Simulation summary

hafnium zirconium gallium antimonide (Hf3Zr7Ga3Sb3) (space group P-62m), neutral Ga_Hf defect, 32-atom cell; SG4; N(E) within ~0.4 eV of E_F 0.666 states/eV per atom
manganese iron indium nitride (Mn2FeInN) (space group P4/mmm), neutral V_Mn defect, 30-atom cell, from the pure elements; PBEsol (remark: doubtful: it relaxed to a cell whose proportions differ from the given one's by over 8%); E_f 0.34 eV